When m-phase HfO2 (P21/c), W dopant at 12.5% of cation sites, compensating cation vacancies at 6.25% of cation sites (0 GPa, Hf26W4O64 quasirandom supercell, single configuration) is calculated with r²SCAN+rVV10, the Born effective charge Z* of W (average) is 6.38 e, the Born effective charge Z* of Hf (average) is 5.20 e and the Born effective charge Z* of O (average) is -2.51 e.

We ran r2SCAN on Br on Si's site in β-MoSi2 [P6222] (remark: this charge state isn't settled) and found that its d_min(Br–Mo), q = +1 is 2.51 Å, its displacement of Br from the lattice site in charge state +1 is 0.12 Å, its d_min(Br–Mo), q = -1 is 2.50 Å, its displacement of Br from the lattice site in charge state -1 is 0.17 Å, its d_min(Br–Mo), q = -3 is 2.61 Å and its displacement of Br from the lattice site in charge state -3 is 0.13 Å.